Compound; Space group; System; Method; Remark; Result
reaction SiH2I2* → SiH2I* + I* on Si-terminated MnP-type RhSi(011) (axes b < a < c) precovered with 4.4 PF3 per nm²; -; surface cell area 1.58 nm²; RPBE//rev-vdW-DF2; not checked against measurements; reaction energy for separately adsorbed reactants and products 0.93 eV
a-In-Zn-O (cation ratio In:Zn = 1:2); -; Zn atom (bonded to 4 O at 1.97 to 2.07 Å), undefected host, quenched structure no. 3; HSE06 on r²SCAN geometries; "such values missed their lab check; a learned potential made the glass"; ⁶⁷Zn quadrupole coupling constant (C_Q) 20.2 MHz
a P vacancy near the interface of pseudomorphic In0.5Ga0.5P on GaAs(001); -; 3.5 Å into the In0.5Ga0.5P from interface 1, at a site bonded to 2 Ga + 2 In; TASK; "one site in one model; includes a wider rearrangement of the stack; the same calculation in HSE06 missed its lab check"; effective correlation energy U (negative for negative-U behavior), charge state -1 0.53 eV
O at an interstitial site near the interface between (11-20)-oriented 4H-SiC and its SiO2 overlayer; -; 1.4 Å into the 4H-SiC from interface 1, bonded to 2 Si at charge +2, bonded to 3 Si at charge -2; HSE06; "one site in one model; one charge is only metastable; includes a wider rearrangement of the stack; the defect moves or rebonds away from this site; this method missed its lab check"; "Et − Ev (0/-1), 4H-SiC 3.74 eV; E_CBM − ε(0/-1) in 4H-SiC -0.60 eV; thermodynamic transition level ε(0/-1) relative to the valence band maximum of amorphous SiO2 6.14 eV; EC − Et (0/-1, a-SiO2) 1.33 eV; Et − Ev (0/-2), 4H-SiC 3.50 eV; E_CBM − ε(0/-2) in 4H-SiC -0.36 eV"
gaseous TiCpBr3; -; name: tribromo(cyclopentadienyl)titanium; binary-encounter-Bethe (BEB) theory on G0W0 levels//ωB97X-D3(BJ); not checked against measurements; "maximum total electron-impact ionization cross section 28.1 Å²; electron energy at the ionization cross section maximum 66 eV"
near-interface N_O in an a-SiO2/a-InGaZnO4 stack; -; mixed Ga/In/Zn coordination (1/1/1), 6.5 Å inside a-InGaZnO4 from interface 1; HSE06; "one site in one model; includes a wider rearrangement of the stack; not converged with the cell's size; an unsure charge correction; its depth differs with its charge; this method missed its lab check"; effective correlation energy U (negative for negative-U behavior), charge state +2 0.21 eV
alpha-Ga2O3; R-3c; Rh on Ga's site; r²SCAN with HSE06 band edges; a further charge may be stable; lower end of the stable charge-state range 0.00 e
monoclinic HfO2; P2_1/c, No. 14; complex of a niobium atom occupying a hafnium lattice site and the oxygen vacancy (Nb_Hf–V_O), charge -1, spin 1, on the O site with 4 Hf at a mean 2.20 Å, about C1 symmetry, nucleus: Hf with 7 O at 2.04 to 2.26 Å, 3.41 Å from the atom with the most spin; r²SCAN on HSE06 geometries; -; Voronoi spin population of the atom 0.009 electrons
SiO2 on Si(111); -; "interstitial H (charge -1; 2.4 Å into the amorphous SiO2 from the interface; nearest its centre are H at 0.0 Å, H at 0.7 Å and O at 2.4 Å) in a stack"; PBEsol on HSE06 geometries; "atoms' shifts narrowly missed their lab check; one small model of the interface; a bond of the stack has broken"; "defect-induced initial-state O 1s binding-energy shift for one atom 3.1 Å from the defect center (higher-valued of 2 site types at that distance) -0.18 eV; initial-state O 1s BE with the defect minus that without it, for one atom 3.2 Å from the defect center -0.30 eV; defect-induced ΔEB(Si 2p) (initial state, averaged over 2 atoms 3.2 Å from the defect center) -0.21 eV; initial-state Si 2p BE shift due to the defect for the atom with the lower of 2 distinct values 3.4 Å from its center -1.06 eV; defect-induced initial-state Si 2p binding-energy shift for one atom 3.4 Å from the defect center (higher-valued of 2 site types at that distance) -0.27 eV; defect-induced ΔEB(O 1s) (initial state, averaged over 2 atoms 3.6 Å from the defect center) -0.21 eV"
one Se atom on a free-standing hexagonal BN monolayer with one N atom and its three nearest neighbours removed and the 6 atoms at the pore edge replaced by O; -; -; RPBE-D3(0) on r²SCAN+rVV10 geometries; "r2SCAN+rVV10 missed the one such barrier measured; the atom probably desorbs more easily than it passes; partly strain, at r2SCAN+rVV10's lattice constant"; energy barrier for passing through the sheet from the landing site 1.71 eV
the reaction H2* → 2 H* on Ru(0001) precovered with 6.9 Cl per nm²; -; 1.02 nm² cell; optB88-vdW//rev-vdW-DF2; the same calculation in rev-vdW-DF2 missed its lab check on clean surfaces' barriers; "Ea from the adsorbed reactant 0.25 eV; activation energy of the reverse reaction from the separately adsorbed products 0.63 eV"
zinc-blende ZnSe; -; antimony atom occupying a zinc lattice site (Sb_Zn), +1 charge state, 1 × 10²⁰ defects per cm³, at 300 K within the relaxation time approximation, excluding scattering by free carriers; PBEsol (partly with r²SCAN force constants) + T-matrix and Boltzmann transport; "the same calculation in r2SCAN missed its lab check on dopants that give free carriers; the defect's scattering is probably a little low; from a small supercell, whose images affect the defect strongly"; "phonon frequency at 50% cumulative lattice thermal conductivity 1.7 THz; mean free path below which phonons carry 50% of the heat 59 nm"